DFT results

1. polar o-phase of HfO$_2$ (Pca2₁), (001) epitaxial film, in-plane biaxial strain 0%: r2SCAN+rVV10 mean Bader charge on Hf atoms 2.73 e, mean Bader charge on O atoms -1.37 e
2. Hf$_{0.5}$Zr$_{0.5}$O$_2$ with the monoclinic P21/c crystal structure, -2% biaxial strain relative to the polar phase's (001) plane, lowest-energy orientation for this phase, one Hf$_{16}$Zr$_{16}$O$_{64}$ SQS cell: r2SCAN+rVV10 mean Bader charge on Hf atoms 2.71 e, mean Bader charge on Zr atoms 2.68 e, mean Bader charge on O atoms -1.35 e
3. P21/c-phase HfO$_2$ with an uncompensated oxygen-vacancy concentration of 1.56% of oxygen sites, coherent with the polar phase's (111) plane at -2% biaxial strain, in its own energetically preferred orientation, Hf$_{32}$O$_{63}$ simulation cell: r2SCAN+rVV10 (remark: the monoclinic phase is strongly distorted) mean Bader charge on Hf atoms 2.69 e, mean Bader charge on O atoms -1.36 e
4. tetragonal (P42/nmc) HfO2 with uncompensated vacancies on 3.12% of the O sites, clamped to the polar phase's (111) plane at +2% biaxial strain, in its own lowest orientation, Hf32O62 cell: r2SCAN+rVV10 (remark: the tetragonal cell is distorted, and is tetragonal only on average) mean Bader charge on Hf atoms 2.66 e, mean Bader charge on O atoms -1.37 e